Calculated properties

At the HSE06 on r2SCAN geometries level, a Ga atom (bonded to 4 O; 3.66 Å from the defect) (the lower in coupling of 2 such) at an O vacancy holding one H (charge +1; as H on metal; the missing O was bonded to 3 Ga and 1 Zn; nearest metals Ga at 2.1 Å, Zn at 2.2 Å, Ga at 2.4 Å, Ga at 2.5 Å and Ga at 3.1 Å) in InGaZnO4 in a low-density amorphous state at 5.53 g/cm³ (remark: such values missed their lab check; a learned potential made the glass; the structure isn't a minimum in HSE06) shows a C_Q(⁷¹Ga) of -28.7 MHz.